Q: What does r²SCAN give for half-Heusler YPdBi [F-43m]?
A: The atomic volume is 24.9 Å³/atom.